LaSbO (P4/nmm) (element: Sb) was studied in DFT (r2SCAN), where its electric field gradient V<sub>zz</sub> at the Sb site equals -41.71 10²¹ V/m², its asymmetry parameter of the electric field gradient at the antimony site equals 0.00, its nuclear quadrupole coupling constant (NQCC) of ¹²¹Sb equals 547.6 MHz and its max ν<sub>NQR</sub>(¹²¹Sb) equals 164.3 MHz.
NaPtSb (P63mc) was studied in r2SCAN+rVV10, where its electric field gradient V<sub>zz</sub> at the Sb site equals 24.26 10²¹ V/m², its asymmetry parameter of the electric field gradient at the antimony site equals 0.00 and its max ν<sub>NQR</sub>(¹²¹Sb) equals 95.6 MHz.
Within r2SCAN+rVV10, ThSbSe (P4/nmm) is found to have an electric field gradient V<sub>zz</sub> at the Sb site of -26.93 10²¹ V/m², an asymmetry parameter of the electric field gradient at the antimony site of 0.00 and a max ν<sub>NQR</sub>(¹²¹Sb) of 106.1 MHz.
KZnSb (P6<sub>3</sub>/mmc) was studied in r2SCAN+rVV10, where its electric field gradient V<sub>zz</sub> at the Sb site equals -11.23 10²¹ V/m², its asymmetry parameter of the electric field gradient at the antimony site equals 0.00 and its max ν<sub>NQR</sub>(¹²¹Sb) equals 44.25 MHz.